{"compound": "SnGeO3", "space_group": "No. 148", "method": "r2SCAN+rVV10", "calculated minimum direct band gap [eV]": 3.29}
{"compound": "Mg2CdSeS2", "space_group": "No. 156", "method": "HSE06", "calculated minimum direct band gap [eV]": 2.83, "calculated E_g (with SOC) [eV]": 1.80}